First-principles data

Formula, Space group, Case, Theory, Calculated widest gap near the Fermi level [eV], Calculated gap between filled and empty levels [eV]
NbTaLi2O6, R3, -, GGA-PBE, 3.521, 3.521
AgK2As, Cmcm, "Cs_K, 1 in 16", GGA-PBE, 1.037, 1.037
TiZrPb2O6, P4mm, "Lu_Zr, 1 in 4", GGA-PBE, 2.430, 0.000
Sc2AlN3, I4/mmm, "neutral Al-on-Sc antisite, 30-atom cell", HSEsol, 1.488, 1.488
LiC, Immm, "Ca_Li, 1 in 16", GGA-PBEsol, 2.846, 0.000
BiSbSTe2, -, two-dimensional structure, DFT-LDA, 0.727, 0.727
Sn2HfS5Se, -, two-dimensional structure, HSE06 hybrid DFT, 1.426, 1.426
Zn3SeTe2, P3m1, "Te_Se⁰, 24-atom cell", HSE06@PBE, 1.649, 1.649
LuRbF4, R-3m, -, HSE06@PBE, 9.297, 9.297
Al7PAs6, Cm, "Ge_Al (site 1 of 4), 1 in 14", PBE+D3, 0.905, 0.000
Al3PAs2, I-4m2, -, B3LYP, 2.793, 2.793
Ge5SiN8, I-4, "neutral Si interstitial, 28-atom cell", GGA-PBE, 1.028, 1.028